Calculated properties

HZO (space group Pc), C-C pair (C_O–C_O), polar orthorhombic phase, Hf and Zr in alternate (001) planes, charge -1, spin 1/2, on the O site with 2 Hf and 2 Zr at a mean 2.19 Å and the O site with 2 Hf and 2 Zr at a mean 2.19 Å, about C1 symmetry, nucleus: O with 2 Hf at 2.12 to 2.23 Å and 2 Zr at 2.17 to 2.24 Å, 2.85 Å from the atom with the most spin by r2SCAN on HSE06 geometries (remark: this charge is never the stable one; in a test radical the isotropic part was over 25% off the all-electron value) => isotropic ¹⁷O hyperfine constant A_iso -6.61 MHz, ¹⁷O anisotropic hfi parameter (A∥ − a)/2 -1.69 MHz
a-In-Ga-O (cation ratio In:Ga = 3:1), O atom (bonded to 2 In and 1 Ga; 2.56 Å from the defect) at an O vacancy (charge +2; the missing O was bonded to 3 In and 1 Ga; nearest metals Ga at 2.0 Å, In at 2.3 Å, In at 2.7 Å, In at 2.8 Å and In at 3.1 Å) by r²SCAN (remark: not checked against measurements; a learned potential made the glass; without the cell's charged background, about 0.2 eV higher per unit of positive charge; with the core hole its sign may differ) => initial-state O 1s core-level binding energy shift relative to the O average in the defect-free film 0.31 eV, ΔE_B(O 1s, initial state) with respect to the same site in the defect-free cell 0.59 eV